Computed values

Bi<sub>2</sub>Ca<sub>2</sub>Ba in P-3m1 / r2SCAN / electronic permittivity by r2SCAN: 7.83
K3SbO4 in Pmn21 / r2SCAN / electronic permittivity by r2SCAN: 2.39
CsLiCdTe2 in I-4m2 / r2SCAN / electronic permittivity by r2SCAN: 5.37
AgSbO<sub>3</sub> in C2/m / r2SCAN / electronic permittivity by r2SCAN: 4.29